Calculated properties

Compound & Space group & Functional & Bulk modulus [GPa] \\
\hline
tetragonal SrPtGe2Si & I4mm & DFT (PBEsol) & 96 \\